formula & system & theory & remark & oxygen-17 quadrupolar coupling C_Q [MHz] & EFG asymmetry parameter η \\
\hline
reduced-density amorphous InGaZnO4 (ρ = 5.53 g cm⁻³) & O atom (neighbours Ga at 1.83 Å (which has 4 O), Zn at 1.91 Å (4 O), Zn at 1.97 Å (4 O); 2.53 Å from the defect) at an O vacancy (charge 0; the missing O was bonded to 2 In and 2 Zn; nearest metals In at 1.6 Å, In at 1.9 Å, Zn at 2.4 Å, Zn at 3.1 Å and Ga at 3.6 Å) & HSE06 on r²SCAN geometries & such values missed their lab check; a learned potential made the glass & 4.88 & 0.21 \\